{"compound": "CsRbBiF6", "space_group": "P-31c", "method": "DFT-HSE06", "computed band gap [eV]": 1.57}
{"compound": "Mo2Ni6Ir", "space_group": "Fmmm", "system": "recoil-free γ-ray resonance absorption by iridium-193", "method": "DFT-r2SCAN", "quadrupole splitting (Ir) [mm/s]": -0.27, "field gradient Vzz (Ir) [×10²¹ V/m²]": -1.72, "field gradient's asymmetry (Ir)": 0.25}
{"compound": "Fe2(HPO3)3 (iron(III) phosphite)", "space_group": "P63/m", "system": "at 600 K", "method": "r2SCAN+U", "frequency below which heat is carried (90%) [cm-1]": 177}
{"compound": "YPdAu", "space_group": "I4mm", "system": "recoil-free γ-ray resonance absorption by gold-197", "method": "DFT-r2SCAN", "quadrupole splitting (Au) [mm/s]": -1.58, "field gradient Vzz (Au) [×10²¹ V/m²]": -14.9, "field gradient's asymmetry (Au)": 0.00}